DFT results

At the DFT (r2SCAN) level, MgRuSi4 (magnesium ruthenium silicide) [I4/mcm, no. 140] shows a mean Bader atomic volume of magnesium of 5.4 Å^3, a mean Bader atomic volume of ruthenium of 18.6 Å^3 and a mean Bader atomic volume of silicon of 17.2 Å^3.

At the DFT (r2SCAN) level, NaGdSiS4 [P2_1, no. 4] shows a density of states effective mass for electrons of 37 m0, an effective density of states at the conduction band edge at 300 K of 5.6e+21 cm^-3, an energy separation to the next conduction band of the same spin of 0.01 eV, an effective mass (holes) of 1.9 m0, a valence band DOS mass of 3.5 m0 and an effective density of states in the valence band at 300 K of 1.6e+20 cm^-3.